DFT results

Au2InSn2 (space group P63/mmc) | DFT-r2SCAN (remark: doubtful) | density of states within about 0.2 eV of the Fermi energy: 0.342 states/eV per atom
B1 cadmium selenide, -0.75% [001] uniaxial strain | MS2 | density of states within about 0.2 eV of the Fermi energy: 0.227 states/eV per atom | average band velocity magnitude at EF: 3.455 10⁵ m/s | strain-induced change in total energy: 0.402 meV per atom | uniaxial stress σ (positive in tension): -0.749 GPa
Mo3Cr2 (space group P4/mmm) | DFT (LDA) | density of states within about 0.2 eV of the Fermi energy: 0.673 states/eV per atom
Pt7Ag (space group Fm-3m) | DFT-r2SCAN | density of states within about 0.2 eV of the Fermi energy: 1.291 states/eV per atom
B4N2PAs (space group Cm) | DFT-r2SCAN | density of states within about 0.2 eV of the Fermi energy: 0.131 states/eV per atom
cobalt mononitride (space group Fm-3m) | DFT-HSE06 | density of states within about 0.2 eV of the Fermi energy: 0.060 states/eV per atom | maximum local spin moment: 0.018 μB
RbIn2TiCl6 (space group R3) | AM05 | density of states within about 0.2 eV of the Fermi energy: 0.685 states/eV per atom | spin polarization near the Fermi level: 100 % | maximum local spin moment: 0.957 μB
BaPdGa6 (space group P4/mmm), (001) plane strained biaxially by +2%, remaining dimensions unchanged | TM (remark: doubtful) | density of states within about 0.2 eV of the Fermi energy: 0.386 states/eV per atom
HfCr2N (space group Cmmm) | DFT-r2SCAN | density of states within about 0.2 eV of the Fermi energy: 0.817 states/eV per atom | average band velocity magnitude at EF: 2.366 10⁵ m/s
Au2CuIn (space group Pmmn) | DFT-r2SCAN | density of states within about 0.2 eV of the Fermi energy: 0.292 states/eV per atom
Ru7Al3 (space group C2/m) | DFT-PBEsol | density of states within about 0.2 eV of the Fermi energy: 0.781 states/eV per atom | Hill shear modulus: 106.8 GPa | Hill-averaged Young's modulus: 281.3 GPa | Poisson's ratio νH in the Hill approximation: 0.317 | polycrystalline longitudinal elastic wave velocity vl: 6.396 km/s | transverse acoustic velocity vT in polycrystalline form: 3.314 km/s
YTi2As3 (space group I4/mmm) | DFT-PBEsol | density of states within about 0.2 eV of the Fermi energy: 0.712 states/eV per atom
Ni2In-type MnFeGe (space group P63/mmc) | optB88-vdW | density of states within about 0.2 eV of the Fermi energy: 1.212 states/eV per atom | spin polarization near the Fermi level: -27.08 % | maximum local spin moment: 2.639 μB
Ru9Ni (space group P-6m2), biaxial ε∥ = -2.4%, (0001) plane | DFT-PBEsol | density of states within about 0.2 eV of the Fermi energy: 0.867 states/eV per atom | strain-induced change in total energy: 36.94 meV per atom | half-trace of the in-plane stress tensor (compression negative): -19.44 GPa
Ba2IrZnSe6 (space group Fm-3m) | SCAN+rVV10 | density of states within about 0.2 eV of the Fermi energy: 1.422 states/eV per atom
CoNiAl2 (space group Pmma), (010) plane strained biaxially by +2%, remaining dimensions unchanged | vdW-DF-cx | density of states within about 0.2 eV of the Fermi energy: 0.546 states/eV per atom
IrGe2 (space group C2/m) | TM | density of states within about 0.2 eV of the Fermi energy: 0.324 states/eV per atom
LaNd2SnO (space group P4/mmm), biaxial ε∥ = -1%, (001) plane | DFT-PBEsol (remark: doubtful: the cells may be in different spin or electronic states, so their differences needn't come from the stated change) | density of states within about 0.2 eV of the Fermi energy: 2.530 states/eV per atom | spin polarization near the Fermi level: 83.28 % | maximum local spin moment: 3.264 μB | strain-induced change in total energy: -15.18 meV per atom
W3Nb3Pt2 (space group Pmm2) | TM | density of states within about 0.2 eV of the Fermi energy: 1.199 states/eV per atom
AuCd4 (space group I4/mmm) | DFT-HSE06 (remark: doubtful: it relaxed to a cell whose proportions differ from the given one's by over 8%) | density of states within about 0.2 eV of the Fermi energy: 0.288 states/eV per atom
Pd6Ge2Si (space group P-62m) | rMS-RPBEl | density of states within about 0.2 eV of the Fermi energy: 0.245 states/eV per atom
Ta2W3Mo2 (space group R-3m), +2% biaxial strain in the (0001) plane | HSE12s | density of states within about 0.2 eV of the Fermi energy: 0.346 states/eV per atom | strain-induced change in total energy: 16.06 meV per atom | half-trace of the in-plane stress tensor (compression negative): 7.902 GPa
Ni4AuAl3 (space group P4/mmm) | DFT-HSE06 | density of states within about 0.2 eV of the Fermi energy: 0.344 states/eV per atom
Cu3Ti-type Cu3Sn, +1.2% [010] uniaxial strain | DFT-r2SCAN | density of states within about 0.2 eV of the Fermi energy: 0.256 states/eV per atom | strain-induced change in total energy: 0.497 meV per atom | uniaxial stress σ (positive in tension): 1.103 GPa
CuAuSn (space group I4/mmm), +3.6% [100] uniaxial strain | DFT-r2SCAN | density of states within about 0.2 eV of the Fermi energy: 0.295 states/eV per atom | strain-induced change in total energy: 5.468 meV per atom | uniaxial stress σ (positive in tension): 2.902 GPa
TiCo (space group Pm-3m) | DFT-PBEsol | density of states within about 0.2 eV of the Fermi energy: 1.181 states/eV per atom | average band velocity magnitude at EF: 3.217 10⁵ m/s | spin polarization near the Fermi level: 7.10 % | maximum local spin moment: 0.693 μB | magnetocrystalline anisotropy energy (positive for an easy axis): 0.000 meV per atom | magnetocrystalline anisotropy energy per unit volume (positive values favor an easy axis): 0.000 MJ/m³
AlB2-type ZrB2 (space group P6/mmm), -2% uniaxial strain along [1-100] | DFT-PBEsol | density of states within about 0.2 eV of the Fermi energy: 0.102 states/eV per atom | strain-induced change in total energy: 7.145 meV per atom | uniaxial stress σ (positive in tension): -11.58 GPa
NiAuCo3In (space group P-6m2) | TM | density of states within about 0.2 eV of the Fermi energy: 0.935 states/eV per atom | spin polarization near the Fermi level: -58.54 % | maximum local spin moment: 1.814 μB
Mo3Co3Ag2 (space group Pmm2) | DFT-PBEsol | density of states within about 0.2 eV of the Fermi energy: 1.081 states/eV per atom | spin polarization near the Fermi level: -21.76 % | maximum local spin moment: 1.456 μB
CrMn2Fe (space group Fm-3m) | rSCAN (remark: doubtful) | density of states within about 0.2 eV of the Fermi energy: 0.620 states/eV per atom | average band velocity magnitude at EF: 1.692 10⁵ m/s | spin polarization near the Fermi level: 82.39 % | maximum local spin moment: 3.284 μB
Ni3Au2AgSb2 (space group Amm2) | DFT-r2SCAN | density of states within about 0.2 eV of the Fermi energy: 0.483 states/eV per atom
Ti2IrPtNi2Tl2 (space group P-4m2) | DFT-r2SCAN | density of states within about 0.2 eV of the Fermi energy: 0.823 states/eV per atom